Calculations on tetragonal copper indium tin selenide (CuInSnSe₄) [I-4, No. 82] with DFT-r2SCAN yield a r2SCAN high-frequency relative permittivity of 9.02.
Calculations on vacancy-ordered double perovskite Cs₂HfCl₆ with DFT-r2SCAN yield a r2SCAN high-frequency relative permittivity of 2.88.
With DFT-r2SCAN, we obtain for Cu2ZnSiS4 [Pmn21] a r2SCAN high-frequency relative permittivity of 6.70.
Calculations on TlSe-type TlInSe₂ with DFT-r2SCAN yield a r2SCAN high-frequency relative permittivity of 8.44.